crystal & system & functional & remark & built-in potential at zero displacement field (top minus bottom electron barrier) [V] \\
\hline
ferroelectric Pca2_1 Hf$_{0.5}$Zr$_{0.5}$O$_{2}$(001) film sandwiched between Ti-terminated TiN(111) electrodes under short-circuit conditions & 8 cation planes thick, ordered alloy, rock-salt TiN strained to fit the film, abrupt single-domain model, polarization counted from cubic fluorite, with 1/2 O added for each outermost cation at its top interface & TASK on r2SCAN+rVV10 geometries & not checked against measurements; such voltages were far off in lab checks, mostly with the wrong sign & -0.22 \\
MFM capacitor of tetragonal (P4mm) PbTiO$_{3}$ (001) with its Rh-terminated RhAl(001) top and bottom electrodes shorted & 16 cation planes thick, ending in TiO2 below and PbO above, CsCl-type RhAl strained to fit the film, abrupt single-domain model & LDA on r2SCAN+rVV10 geometries & not checked against measurements; the electrode is strained by up to 7.8%; carriers spilled into the film in r2SCAN+rVV10, so barriers and fields reflect a pinned band edge, not the interface; such voltages were far off in lab checks, mostly with the wrong sign & 0.44 \\
short-circuited Mo(110)/Hf$_{0.5}$Zr$_{0.5}$O$_{2}$(001)/Mo(110) capacitor with a polar Pca2_1 film & 8 cation planes thick, ordered alloy, bcc Mo strained to fit the film, abrupt single-domain model, polarization counted from cubic fluorite, with La in place of all the outermost cations and 1/2 O removed for each outermost cation at its top interface & RPBE on r2SCAN+rVV10 geometries & not checked against measurements; such voltages were far off in lab checks, mostly with the wrong sign & 0.39 \\
a shorted capacitor of polar (Pca21) Hf0.5Zr0.5O2 (001) between W(110) electrodes & 8 cation planes thick, ordered alloy, bcc W strained to fit the film, abrupt single-domain model, polarization counted from cubic fluorite, with Nb in place of all the outermost cations and 1/2 O added for each outermost cation at its top interface & TASK on r2SCAN+rVV10 geometries & not checked against measurements; such voltages were far off in lab checks, mostly with the wrong sign & -0.11 \\